Simulation summary

Formula & Symmetry & System & Functional & Result \\
\hline
(010) orthorhombic AsGaIn$_4$P$_4$ surface & #44 & d$_{slab}$ = 8.2 Å & MACE-MPA-0 (machine-learned potential) & surface formation energy 0.54 J/m^2 \\
ZrNbW2N4 & P-6m2 & neutral N vacancy (next to 3 W and 3 Zr), 32-atom cell & HSE06 & DOS near E$_F$ (about ±0.4 eV) 0.251 states/eV per atom \\
hexagonal HfNSnZr & #187 & neutral Sn antisite on the Zr site (SnZr), supercell of 32 atoms & r2SCAN & DOS near E$_F$ (about ±0.4 eV) 0.414 states/eV per atom \\
monoclinic Au$_2$F$_8$Sb & #12 & - & LDA & DOS near E$_F$ (about ±0.4 eV) 0.148 states/eV per atom \\